With RPBE ΔSCF on r2SCAN+rVV10 geometries, we obtain for a surface Mo atom (bonded to 10 Mo, and to O and C of the adsorbate; level with the adsorbate-free surface's top heavy atom; one of 2 alike) beside intact adsorbed RuCpEt(CO)2 on bare Mo(110) (coverage 0.89 per nm²) (remark: its lab check passed, but had no case like this) a core-level Mo 3d5/2 binding energy (from the Fermi level, calibrated to one measured line) of 227.79 eV and a core-level Mo 3d5/2 binding-energy shift (relative to the substrate's own line) of -0.11 eV.